compound & symmetry & method & result \\
\hline
tetragonal Ga2AuCuTe4 & I-42m, No. 121 & r²SCAN+rVV10 & Fermi-level density of states g(E_F) in the presence of SOC 0.02 per eV per atom \\
monoclinic BiBa2Te4 & C2/m, No. 12 & r²SCAN+rVV10 & resistivity–mean free path product along the worst axis 289 ×10⁻¹⁶ Ω m² \\